{"formula": "one oxygen atom introduced into the amorphous TiN structure", "case": "mean over cells, most stable site half filled in equilibrium with ideal triplet O2 gas", "xc": "PBEsol on rescaled r2SCAN geometries", "remark": "not checked against measurements; a most stable site has a host atom moved to another place, and a lower one may have been missed; a learned potential made the glass", "log10 of the gas pressure in bar at 25 °C": -148.7, "log10 of the gas pressure in bar at 100 °C": -116.9, "log10 of the gas pressure in bar at 400 °C": -60.7}
{"formula": "one hydrogen atom introduced into the amorphous Ti35Al15N50 structure", "case": "averaged over cells, 50% occupancy of the most stable site in equilibrium with ideal H2 gas", "xc": "r2SCAN", "remark": "not checked against measurements; a learned potential made the glass", "log10 of the gas pressure in bar at 25 °C": -14.7, "log10 of the gas pressure in bar at 100 °C": -10.4, "log10 of the gas pressure in bar at 400 °C": -2.6}
{"formula": "one hydrogen atom introduced into the amorphous WN structure", "case": "averaged over cells, 50% occupancy of the most stable site in equilibrium with ideal H2 gas", "xc": "RPBE on rescaled r2SCAN geometries", "remark": "not checked against measurements; a learned potential made the glass", "log10 of the gas pressure in bar at 25 °C": 8.0, "log10 of the gas pressure in bar at 100 °C": 7.8, "log10 of the gas pressure in bar at 400 °C": 7.5}
{"formula": "one fluorine atom introduced into the amorphous Ta2N structure", "case": "averaged over cells, 50% occupancy of the most stable site in equilibrium with ideal F2 gas", "xc": "PBEsol on rescaled r2SCAN geometries", "remark": "not checked against measurements; a cell of the glass isn't fully settled; a most stable site has a host atom moved to another place, and a lower one may have been missed; a learned potential made the glass", "log10 of the gas pressure in bar at 25 °C": -112.5, "log10 of the gas pressure in bar at 100 °C": -88.1, "log10 of the gas pressure in bar at 400 °C": -45.2}
{"formula": "one nitrogen atom introduced into the amorphous TaN structure", "case": "averaged over cells, 50% occupancy of the most stable site in equilibrium with ideal N2 gas", "xc": "r2SCAN", "remark": "not checked against measurements; the glass itself settled at a site, which makes this unsure; a most stable site has a host atom moved to another place, and a lower one may have been missed; a learned potential made the glass", "log10 of the gas pressure in bar at 25 °C": -53.8, "log10 of the gas pressure in bar at 100 °C": -41.1, "log10 of the gas pressure in bar at 400 °C": -18.7}
{"formula": "one oxygen atom introduced into the amorphous Ti37Al27C36 structure", "case": "mean over cells, most stable site half filled in equilibrium with ideal triplet O2 gas", "xc": "RPBE on rescaled r2SCAN geometries", "remark": "not checked against measurements; the glass itself settled at a site, which makes this unsure; a site's energy may be too low, if the glass itself settled; a most stable site has a host atom moved to another place, and a lower one may have been missed; a learned potential made the glass", "log10 of the gas pressure in bar at 25 °C": -125.5, "log10 of the gas pressure in bar at 100 °C": -98.4, "log10 of the gas pressure in bar at 400 °C": -50.4}
{"formula": "one hydrogen atom introduced into the amorphous Ta36Si14N50 structure", "case": "averaged over cells, 50% occupancy of the most stable site in equilibrium with ideal H2 gas", "xc": "r2SCAN", "remark": "not checked against measurements; a cell of the glass isn't fully settled; a learned potential made the glass", "log10 of the gas pressure in bar at 25 °C": -9.7, "log10 of the gas pressure in bar at 100 °C": -6.4, "log10 of the gas pressure in bar at 400 °C": -0.3}
{"formula": "one oxygen atom introduced into the amorphous Ta75Si25 structure", "case": "mean over cells, most stable site half filled in equilibrium with ideal triplet O2 gas", "xc": "PBEsol on rescaled r2SCAN geometries", "remark": "not checked against measurements; the glass itself settled at a site, which makes this unsure; a learned potential made the glass", "log10 of the gas pressure in bar at 25 °C": -126.1, "log10 of the gas pressure in bar at 100 °C": -98.8, "log10 of the gas pressure in bar at 400 °C": -50.6}
{"formula": "one hydrogen atom introduced into the amorphous Pd78Cu6Si16 structure", "case": "averaged over cells, 50% occupancy of the most stable site in equilibrium with ideal H2 gas", "xc": "RPBE on rescaled r2SCAN geometries", "remark": "the same calculation in r2SCAN missed its lab check on diffusion barriers; leaves out a cell whose lowest site has an imaginary mode; a learned potential made the glass", "log10 of the gas pressure in bar at 25 °C": 2.5, "log10 of the gas pressure in bar at 100 °C": 3.3, "log10 of the gas pressure in bar at 400 °C": 4.7}
{"formula": "one chlorine atom introduced into the amorphous Ti35Si22N43 structure", "case": "averaged over cells, 50% occupancy of the most stable site in equilibrium with ideal Cl2 gas", "xc": "RPBE on rescaled r2SCAN geometries", "remark": "not checked against measurements; a most stable site has a host atom moved to another place, and a lower one may have been missed; the glass itself settled at a site, which makes this unsure; a learned potential made the glass", "log10 of the gas pressure in bar at 25 °C": -21.3, "log10 of the gas pressure in bar at 100 °C": -15.2, "log10 of the gas pressure in bar at 400 °C": -4.5}
{"formula": "one nitrogen atom introduced into the amorphous Ta2N structure", "case": "averaged over cells, 50% occupancy of the most stable site in equilibrium with ideal N2 gas", "xc": "PBEsol on rescaled r2SCAN geometries", "remark": "not checked against measurements; a learned potential made the glass", "log10 of the gas pressure in bar at 25 °C": -75.0, "log10 of the gas pressure in bar at 100 °C": -58.1, "log10 of the gas pressure in bar at 400 °C": -28.1}
{"formula": "one hydrogen atom introduced into the amorphous TiN structure", "case": "averaged over cells, 50% occupancy of the most stable site in equilibrium with ideal H2 gas", "xc": "r2SCAN", "remark": "not checked against measurements; a learned potential made the glass", "log10 of the gas pressure in bar at 25 °C": -15.4, "log10 of the gas pressure in bar at 100 °C": -10.9, "log10 of the gas pressure in bar at 400 °C": -2.8}
{"formula": "one nitrogen atom introduced into the amorphous Ta36Si14N50 structure", "case": "averaged over cells, 50% occupancy of the most stable site in equilibrium with ideal N2 gas", "xc": "RPBE on rescaled r2SCAN geometries", "remark": "not checked against measurements; the glass itself settled at a site, which makes this unsure; a cell of the glass isn't fully settled; a learned potential made the glass", "log10 of the gas pressure in bar at 25 °C": -29.1, "log10 of the gas pressure in bar at 100 °C": -21.4, "log10 of the gas pressure in bar at 400 °C": -7.7}
{"formula": "an extra O atom in amorphous W36Si14N50", "case": "mean over cells, most stable site half filled in equilibrium with ideal triplet O2 gas", "xc": "RPBE on rescaled r2SCAN geometries", "remark": "not checked against measurements; a learned potential made the glass", "log10 of the gas pressure in bar at 25 °C": -105.6, "log10 of the gas pressure in bar at 100 °C": -82.4, "log10 of the gas pressure in bar at 400 °C": -41.5}
{"formula": "an extra O atom in amorphous Al60Ti40", "case": "mean over cells, most stable site half filled in equilibrium with ideal triplet O2 gas", "xc": "PBEsol on rescaled r2SCAN geometries", "remark": "not checked against measurements; a learned potential made the glass", "log10 of the gas pressure in bar at 25 °C": -153.9, "log10 of the gas pressure in bar at 100 °C": -121.0, "log10 of the gas pressure in bar at 400 °C": -62.9}
{"formula": "one chlorine atom introduced into the amorphous TaN structure", "case": "averaged over cells, 50% occupancy of the most stable site in equilibrium with ideal Cl2 gas", "xc": "RPBE on rescaled r2SCAN geometries", "remark": "not checked against measurements; a most stable site has a host atom moved to another place, and a lower one may have been missed; the glass itself settled at a site, which makes this unsure; a learned potential made the glass", "log10 of the gas pressure in bar at 25 °C": 4.5, "log10 of the gas pressure in bar at 100 °C": 5.5, "log10 of the gas pressure in bar at 400 °C": 7.2}